DFT results

compound; symmetry; system; functional; remark; result
melt-quenched amorphous InGaZnO4 (quench rate 3 K/ps); -; "O atom (bonded to 2 Ga and 1 Zn; 3.49 Å from the defect) at interstitial H (charge +1; as a hydroxyl; nearest metals In at 2.3 Å, Zn at 2.4 Å, Zn at 2.4 Å, Ga at 2.7 Å and In at 2.8 Å)"; HSE06 on r²SCAN geometries; "such values missed their lab check; a learned potential made the glass; includes a lasting rearrangement of the glass"; ¹⁷O quadrupolar coupling constant C_Q 4.83 MHz
alpha-quartz SiO2; P3221; C on O's site next to Ge on Si's site, charge -1, spin 1/2, about C1 symmetry, nucleus: O with 1 Si at 1.59 Å and 1 Ge at 1.78 Å, 3.01 Å from the atom with the most spin; r²SCAN on HSE06 geometries; -; "CQ(¹⁷O) -5.47 MHz; ∫(ρ↑ − ρ↓) dV over the atom's Voronoi cell 0.022 electrons"
rupture of the Ga–O bond of Ga(OH)2(H2O)-OGa(OH)2(H2O) (a molecular model of Ga2O3) on attack by acetic acid in water; -; 3 additional explicit waters, etchant concentration 1 mol/L, via initial coordination of the entering group to the metal; ωB97M-V/SMD//B3LYP-D4; "this method missed its lab check; includes the metal's uptake of water; the metal may hold too few waters; forms with a further bridge, which can be much lower, were left out"; "G_rel of the reactant complex (RC) at 25 °C, with the infinitely separated reactants set to zero -0.1 kJ mol⁻¹; ΔG at 25 °C from the separated reactants to the first transition state (Ga–O bond formation with hydrogen transfer) 4.4 kJ mol⁻¹; ΔG(separated reactants → intermediate) at 25 °C, with the bond still intact and a new ligand other than water on the metal -22.6 kJ mol⁻¹; G_rel(TS2) at 25 °C (Ga–O bond rupture, isolated reactants = 0) 22.8 kJ mol⁻¹; ΔG(separated reactants → product complex) at 25 °C 1.0 kJ mol⁻¹"
an isolated pair of neutral Tc and Lu atoms; -; lowest electronic state found, head-on collision, by centre-of-mass energy; scalar-relativistic CCSD(T); "not checked against measurements; less sure, as one determinant describes the pair poorly"; "apsis of the collision at 1 eV 1.791 Å; apsis of the collision at 3 eV 1.708 Å"
dissociative electron attachment to gas-phase NbFCl4 yielding F⁻ and NbCl4; -; -; r²SCAN-D4//ωB97X-D3(BJ); not checked against measurements; thermochemical threshold at 0 K 1.47 eV
amorphous Si3N4 with 4.3 NH2 and 4.3 NH per nm²; -; "bis(tert-butylimido)bis(dimethylamido)molybdenum adsorbed on a full inhibitor layer of butanal (bound by butanal → C4H8O*; 0.9 per nm²), 1.16 nm² cell"; transition-state theory on rev-vdW-DF2//r²SCAN+rVV10; "not checked against measurements; crowded by its periodic images; one patch of a glass that a learned potential made; the slab has a lower form; with estimated vibrations"; "Arrhenius activation energy for molecular desorption (250 °C) 0.98 eV; log10(k_des/s⁻¹) for molecular desorption at 150 °C 8.0; log10(k_des/s⁻¹) for molecular desorption at 250 °C 10.3; log10(k_des/s⁻¹) for molecular desorption at 350 °C 11.8"
Mo(110), with half a layer of O in threefold hollows (2×1); -; S atom (bonded to H and C, and to 2 Mo of the surface) of intact adsorbed HexSH, coverage 0.89 per nm²; r²SCAN+rVV10; at best metastable, as a reacted form is lower; "S–H bond length 1.35 Å; S–C bond length 1.84 Å; shortest S–Mo_surf bond distance 2.43 Å; distance from S to the farthest surface Mo atom bonded to it 2.51 Å; height above the topmost non-hydrogen atom of the adsorbate-free surface 1.0 Å"
4H-SiC; -; Mo_{i} center, net magnetization 1 μB (q = +1), 0 μB (q = 0); HISS; this method missed its lab check; "E(0/1+) - E_VBM 2.35 eV; E_CBM - E(0/1+) 1.33 eV"